scalar-relativistic r2SCAN run on isolated system of one neutral hydrogen atom and one neutral aluminum atom, in the lowest electronic state located finished: HOMO level at 1.2 Å separation = -4.71 eV, HOMO level at 1.3 Å separation = -4.79 eV
scalar-relativistic r2SCAN run on isolated system of one neutral bromine atom and one neutral lutetium atom, in the lowest electronic state located finished: HOMO level at 0.35 Å separation = -5.66 eV, HOMO level at 0.4 Å separation = -4.76 eV, HOMO level at 0.45 Å separation = -4.44 eV, HOMO level at 0.5 Å separation = -4.46 eV, HOMO level at 0.6 Å separation = -6.04 eV, HOMO level at 0.7 Å separation = -4.08 eV
scalar-relativistic r2SCAN run on isolated system of one neutral zinc atom and one neutral iridium atom, in the lowest electronic state located finished: HOMO level at 0.8 Å separation = -5.23 eV, HOMO level at 0.9 Å separation = -5.12 eV, HOMO level at 1 Å separation = -4.99 eV, HOMO level at 1.1 Å separation = -4.86 eV, HOMO level at 1.2 Å separation = -4.77 eV, HOMO level at 1.3 Å separation = -4.72 eV
scalar-relativistic r2SCAN run on isolated system of one neutral iron atom and one neutral selenium atom, in the lowest electronic state located finished: HOMO level at 1.2 Å separation = -4.86 eV, HOMO level at 1.3 Å separation = -4.80 eV, HOMO level at 1.4 Å separation = -4.93 eV, HOMO level at 1.5 Å separation = -5.02 eV, HOMO level at 1.6 Å separation = -5.00 eV, HOMO level at 1.8 Å separation = -4.98 eV
scalar-relativistic r2SCAN run on isolated system of one neutral boron atom and one neutral chlorine atom, in the lowest electronic state located finished: HOMO level at 0.3 Å separation = -2.42 eV, HOMO level at 0.35 Å separation = -2.74 eV, HOMO level at 0.4 Å separation = -2.91 eV, HOMO level at 0.45 Å separation = -3.00 eV, HOMO level at 0.5 Å separation = -3.03 eV, HOMO level at 0.6 Å separation = -2.99 eV
scalar-relativistic r2SCAN run on isolated system of one neutral argon atom and one neutral osmium atom, in the lowest electronic state located finished: HOMO level at 0.3 Å separation = -5.62 eV, HOMO level at 0.35 Å separation = -6.70 eV, HOMO level at 0.4 Å separation = -6.50 eV, HOMO level at 0.45 Å separation = -6.53 eV, HOMO level at 0.5 Å separation = -6.71 eV, HOMO level at 0.6 Å separation = -6.79 eV
scalar-relativistic r2SCAN run on an isolated pair of neutral H and V atoms, lowest electronic state found finished: HOMO level at 0.25 Å separation = -3.40 eV, HOMO level at 0.3 Å separation = -3.26 eV, HOMO level at 0.35 Å separation = -3.19 eV, HOMO level at 0.4 Å separation = -3.14 eV, HOMO level at 0.45 Å separation = -3.08 eV, HOMO level at 0.5 Å separation = -3.03 eV
scalar-relativistic r2SCAN run on isolated system of one neutral argon atom and one neutral molybdenum atom, in the lowest electronic state located finished: HOMO level at 0.6 Å separation = -4.73 eV, HOMO level at 0.7 Å separation = -4.78 eV, HOMO level at 0.8 Å separation = -4.50 eV, HOMO level at 0.9 Å separation = -4.86 eV, HOMO level at 1 Å separation = -4.48 eV, HOMO level at 1.1 Å separation = -4.67 eV
scalar-relativistic r2SCAN run on isolated system of one neutral nitrogen atom and one neutral argon atom, in the lowest electronic state located finished: HOMO level at 1.4 Å separation = -4.61 eV, HOMO level at 1.5 Å separation = -4.67 eV, HOMO level at 1.6 Å separation = -4.75 eV, HOMO level at 1.8 Å separation = -4.96 eV, HOMO level at 2 Å separation = -6.08 eV, HOMO level at 2.2 Å separation = -7.10 eV
scalar-relativistic r2SCAN run on isolated system of one neutral yttrium atom and one neutral gold atom, in the lowest electronic state located finished: HOMO level at 0.35 Å separation = -4.46 eV, HOMO level at 0.4 Å separation = -2.70 eV, HOMO level at 0.45 Å separation = -3.04 eV, HOMO level at 0.5 Å separation = -2.56 eV, HOMO level at 0.6 Å separation = -2.71 eV, HOMO level at 0.7 Å separation = -3.23 eV
scalar-relativistic r2SCAN run on isolated system of one neutral carbon atom and one neutral phosphorus atom, in the lowest electronic state located finished: HOMO level at 0.3 Å separation = -2.57 eV, HOMO level at 0.35 Å separation = -2.78 eV, HOMO level at 0.4 Å separation = -2.80 eV, HOMO level at 0.45 Å separation = -2.76 eV, HOMO level at 0.5 Å separation = -2.72 eV, HOMO level at 0.6 Å separation = -2.64 eV
scalar-relativistic r2SCAN run on isolated system of one neutral rhodium atom and one neutral rhenium atom, in the lowest electronic state located finished: HOMO level at 0.4 Å separation = -4.32 eV, HOMO level at 0.45 Å separation = -3.95 eV, HOMO level at 0.5 Å separation = -3.34 eV, HOMO level at 0.6 Å separation = -4.19 eV, HOMO level at 0.7 Å separation = -4.65 eV, HOMO level at 0.8 Å separation = -4.46 eV
scalar-relativistic r2SCAN run on isolated system of one neutral magnesium atom and one neutral yttrium atom, in the lowest electronic state located finished: HOMO level at 0.2 Å separation = -2.75 eV, HOMO level at 0.25 Å separation = -2.61 eV, HOMO level at 0.3 Å separation = -3.59 eV, HOMO level at 0.35 Å separation = -3.11 eV, HOMO level at 0.4 Å separation = -2.57 eV, HOMO level at 0.45 Å separation = -2.14 eV
scalar-relativistic r2SCAN run on an isolated pair of neutral Zr and Pb atoms, lowest electronic state found finished: HOMO level at 1.4 Å separation = -3.69 eV, HOMO level at 1.5 Å separation = -4.25 eV, HOMO level at 1.6 Å separation = -4.20 eV, HOMO level at 1.8 Å separation = -3.98 eV, HOMO level at 2 Å separation = -3.86 eV, HOMO level at 2.2 Å separation = -4.34 eV
scalar-relativistic r2SCAN run on an isolated pair of neutral Mn and Cd atoms, lowest electronic state found finished: HOMO level at 0.7 Å separation = -4.10 eV, HOMO level at 0.8 Å separation = -4.14 eV, HOMO level at 0.9 Å separation = -4.34 eV, HOMO level at 1 Å separation = -4.68 eV, HOMO level at 1.1 Å separation = -4.52 eV, HOMO level at 1.2 Å separation = -4.12 eV
scalar-relativistic r2SCAN run on isolated system of one neutral silicon atom and one neutral iridium atom, in the lowest electronic state located finished: HOMO level at 1.2 Å separation = -4.35 eV, HOMO level at 1.3 Å separation = -4.62 eV, HOMO level at 1.4 Å separation = -4.89 eV, HOMO level at 1.5 Å separation = -4.69 eV, HOMO level at 1.6 Å separation = -4.53 eV, HOMO level at 1.8 Å separation = -5.23 eV